crystal  symmetry  case  experiment  functional  remark  result
alpha-aluminum oxide  R-3c  point defect Ir_Al, charge +1, spin 1/2, about C3 symmetry, nucleus: Al with 6 O at 1.84 to 1.99 Å, 3.57 Å from the atom with the most spin, mean of 3 alike  -  PBEsol on HSE06 geometries  -  quadrupole coupling eQVzz/h of ²⁷Al 2.62 MHz; net spin on the atom (in its Voronoi cell) 0.002 electrons
gas-phase dissociation B(NH2)(NHtBu)2⁺ → B(NH2)(NHtBu)⁺ + NHtBu  -  -  -  ωB97M-V//ωB97X-D3(BJ)  not checked against measurements  dissociation energy at 0 K 2.43 eV
cobalt (Co)  Fm-3m  (557) facet, unreconstructed, vicinal to (111)  Co (Fm-3m): mean surface energy 1.95 J/m² (solid-vapour, near melting point)  RPBE on rescaled PBEsol geometries  not checked against measurements  surface energy 2.03 J/m2
N vacancy near the interface of pseudomorphic Al0.25Ga0.75N on GaN(0001)  -  1.0 Å into the Al0.25Ga0.75N from interface 1, the Ga face, (0001), of GaN against Al0.25Ga0.75N, total charge +1, reaction: the N vacancy + H2 → 2 H on its cations  -  r2SCAN + harmonic transition-state theory  one path at one site in one model; only H's modes are counted; no tunnelling; not checked against measurements  kinetic isotope effect on the reverse rate, hydrogen over deuterium (at 125 °C) 1.5; kinetic isotope effect on the reverse rate, hydrogen over deuterium (at 400 °C) 1.4
C on O's site near the interface of amorphous SiO2 on β-Ga2O3(-201)  -  3.2 Å into the β-Ga2O3 from interface 1  -  HISS  one site in one model; a metastable level in HSE06; includes a wider rearrangement of the stack; an unsure charge correction; its depth differs with its charge; the same calculation in HSE06 missed its lab check  transition level above valence band of β-Ga2O3 (+6/+5) 4.30 eV
α-AlF3(01-12) at its sixfold site  -  reaction Al* + 3 F* + PEt3(g) → Al vacancy + AlF3(PEt3)(g) at a top Al atom (originally bonded to 6 F), 1.92 nm² cell  -  ωB97M-V//r2SCAN+rVV10  not checked against measurements  overall reaction energy per atom removed 3.88 eV
zinc-blende indium phosphide  F-43m  C_P-v_P complex, charge 0, C1 symmetry, local vibrational mode: the 2nd highest of 3  -  HSE06 at r2SCAN's lattice  -  harmonic wavenumber (64-site cell, one k-point) 540 cm-1
4H-silicon carbide  P6_3mc  Si_C-Si_C complex, 4H polytype, charge +1, Cs symmetry, local vibrational mode: the 3rd highest of 3, in a phonon gap  -  RPBE at r2SCAN's lattice  its lab check passed, but had no case like this  harmonic wavenumber 637 cm-1
amorphous InGaZnO4 of low density (4.75 g/cm³)  -  In atom (neighbours O at 2.00, 2.06, 2.12 and 2.13 Å; nearest metal In at 3.20 Å; 2.42 Å from the defect) at an O vacancy holding one H (charge 0; as H on metal; the missing O was bonded to 3 In; nearest metals In at 2.2 Å, In at 2.3 Å, In at 2.4 Å, Zn at 3.2 Å and In at 3.7 Å)  -  r²SCAN  a learned potential made the glass; it may ionize in a larger cell; this form is never the stable one in HSE06  net s spin on the atom (in its PAW sphere) -0.002 electrons; net p spin on the atom (in its PAW sphere) -0.005 electrons; net d spin on the atom (in its PAW sphere) 0.003 electrons
reaction 3/2 HfSi(s) + SiH3Cl(g) → 5/4 HfSi2(s) + 1/4 HfCl4(g) + 3/2 H2(g)  -  -  -  rev-vdW-DF2  this method missed its lab check, putting depositions too far uphill  electronic reaction energy -0.55 eV; reaction free energy with each gas at 1 bar (200 °C) -0.94 eV; reaction free energy with each gas at 1 bar (300 °C) -1.00 eV; reaction free energy with each gas at 1 bar (400 °C) -1.08 eV
substitutional Hf on the W site in amorphous W39Si23N38  -  mean over sites  -  r²SCAN  not checked against measurements; a learned potential made the glass; sites were chosen for an easy hop of the host's atom  binding energy to a neighbouring W vacancy (positive if they attract) 0.00 eV; barrier to hop into a neighbouring W vacancy 1.04 eV; activation energy of the vacancy hop relative to W's own (barrier difference less binding) -0.37 eV
reaction Ni(iPr-amd)2* → Ni(iPr-amd)* + iPr-amd* on Al/Ni-terminated NiAl(110)  -  iPr-amd: N,N'-diisopropylacetamidinate  -  harmonic transition-state theory on optB88-vdW//rev-vdW-DF2  the same calculation in rev-vdW-DF2 missed its lab check on barriers  log10 of the forward rate constant in s⁻¹ (200 °C) 11.0; log10 of the forward rate constant in s⁻¹ (300 °C) 11.3; log10 of the forward rate constant in s⁻¹ (400 °C) 11.6; log10 of the backward rate constant in s⁻¹ (300 °C, per site at unit coverages) -1.8